Computed values

HSE12 gives LaAg2As2 in P-3m1, trigonal (on the lattice of Mg2LaAs2) an electronic density of states near the Fermi level (within about 0.2 eV) of 0.448 states/eV per atom.